First-principles data

crystal; symmetry; system; theory; remark; result
Hf2MoGa5; I4/mmm; neutral Ga antisite on the Mo site, 32-atom supercell; SOGGA11; -; electronic DOS in a window of about ±0.4 eV centered on the Fermi energy 0.407 states/eV per atom
NaIBr3; P-1; (100) slab, thickness t = 11.1 Å; PBEsol; -; IP 6.26 eV
Ga5AlP4Sb2; Pmm2; Te atom occupying a Sb lattice site, 1/8 substitution; MACE-MPA-0 (machine-learned potential); -; substitution energy E_sub -0.42 eV
La2NiAgZn; P21/m; -; r2SCAN; -; volume 23.6 Å³/atom
ZrTa4C3; P63/mmc; Ge atom occupying a C lattice site (site 1 of 2), dopant: Ge, 5.56%; r2SCAN; -; electronic DOS in a window of about ±0.4 eV centered on the Fermi energy 0.473 states/eV per atom
In5AsSb4; Cm; (010) slab, thickness t = 4.6 Å; HSE06; -; computed band gap 1.68 eV
1T-VS2; P-3m1; C atom occupying a S lattice site, 1/18 substitution; rVV10; -; "electronic DOS in a window of about ±0.4 eV centered on the Fermi energy 0.598 states/eV per atom; spin polarization ratio near the Fermi energy 19.83 %; total spin magnetic moment of the cell 4.392 μ_B; largest atomic spin magnetic moment 0.676 μ_B"
Mo4S5Te3; Pm; Se atom occupying a Te lattice site (site 1 of 3), 1/6 substitution; evGW0@r²SCAN; -; "computed largest energy gap near the Fermi level 1.103 eV; computed HOMO-LUMO energy gap ΔEHL 1.103 eV"
TaNb4; I4/m; Ti substituting for Ta, 1 in 5; r2SCAN; -; "lattice constant a 7.386 angstrom; unit-cell edge length c 3.296 angstrom; average of the 8 shortest interatomic distances from the doping site 2.877 angstrom; change in average atomic volume -0.241 %"
AgInP2Se6; P-31c; two-dimensional (2D) nanosheet, thickness of 4 layers; r²SCAN+rVV10; -; IP 5.67 eV
Ba2LaNbO6; C2/m; Mn atom occupying a Nb lattice site, 1/4 substitution; r²SCAN+rVV10; -; "total spin magnetic moment of the cell 2 μ_B; largest atomic spin magnetic moment 2.205 μ_B"
C15 TiCo2; Fd-3m; Au substituting for Co, 1 in 16; LDA; doubtful; total spin magnetic moment of the cell 0.002 μ_B
Ag9Cu; P4/m; -; r2SCAN; -; electronic DOS in a window of about ±0.2 eV centered on the Fermi energy 0.261 states/eV per atom
Ba2Au4Ga3Sb; C222; Ca atom occupying a Ba lattice site, 1/6 substitution; HSE06; -; substitution energy E_sub 0.42 eV
AuGa2Se4; P-42m; -; SG4; -; electronic DOS in a window of about ±0.4 eV centered on the Fermi energy 0.449 states/eV per atom
NiZnAs; F-43m; Ag atom occupying a Ni lattice site, 1/8 substitution; HISS; -; electronic DOS in a window of about ±0.4 eV centered on the Fermi energy 0.281 states/eV per atom
CaMg2PAs; P3m1; neutral Ca vacancy defect, 45-atom supercell; r²SCAN+D4; doubtful: the moment doesn't fit the electron count, so bands are partly filled on this k-mesh; "total spin magnetic moment of the cell 1.204 μ_B; largest atomic spin magnetic moment 0.091 μ_B"
Y2ScGa6; P-31m; neutral Ga antisite on the Sc site, 54-atom supercell; PBEsol; -; "average outward displacement of the defect's nearest neighbors -0.055 angstrom; largest host-atom relaxation distance 0.303 angstrom"
Zn3Hg5Se4Te4; Cm; -; PBEsol+D3(BJ); -; computed band gap 0.00 eV
PbSnTe2; Amm2; -; r²SCAN+rVV10; -; volume 32.8 Å³/atom
Sr2Ca2Zn3; R-3m; (0001) surface, 8.8 Å film; PBEsol; -; electronic DOS in a window of about ±0.2 eV centered on the Fermi energy 0.808 states/eV per atom
Cu5Si; Cm; neutral Si antisite on the Cu site (site 3 of 5), 36-atom simulation cell, Cu-rich chemical potentials; MS-B86bl; doubtful: it includes the strain energy of another functional's geometry; formation enthalpy 0.34 eV
MgScHfFe; P4mm; (110) slab, thickness t = 8.6 Å; PBEsol; -; electronic DOS in a window of about ±0.2 eV centered on the Fermi energy 0.752 states/eV per atom
Sc7Ga3N2; Cmmm; neutral Ga vacancy defect (next to 2 Ga and 10 Sc), 24-atom supercell; HSE06; -; electronic DOS in a window of about ±0.4 eV centered on the Fermi energy 0.424 states/eV per atom
ZrNiSi; P4/nmm; -; HSE06; -; electronic DOS in a window of about ±0.2 eV centered on the Fermi energy 0.385 states/eV per atom
MgCo2BiO6; R3; neutral Bi vacancy, 40-atom cell, from the pure elements; r2SCAN; -; formation enthalpy 4.47 eV
Ti4WRu3; P4/mmm; -; PET-MAD-S 1.6 (machine-learned potential); -; frequency of the lowest Γ-point optical mode (negative values denote imaginary frequencies) 70.50 1/cm
Au3TaSe4; P-43m; -; EV93; -; hole conductivity effective mass (directional harmonic mean) 0.478 m0
PtPdTe2Se2; Pc; (010) slab, thickness t = 19.6 Å; optPBE-vdW; -; work function φ 4.76 eV
MgCd2STe2; Cm; Se atom occupying a Te lattice site (next to 2 Cd and 2 Mg), 1/12 substitution; TASK; -; "computed largest energy gap near the Fermi level 2.452 eV; computed HOMO-LUMO energy gap ΔEHL 2.452 eV"
SnGeO4; I41md; (110) slab, thickness t = 9.2 Å; rev-vdW-DF2; -; IP 8.21 eV
WMoGe2Si2; P4/mmm; (110) slab, thickness t = 6.9 Å; r2SCAN; -; "mean NN distance 2.542 angstrom; z_max − z_min of the slab's atomic positions 4.796 angstrom; minimum interatomic distance 2.452 angstrom"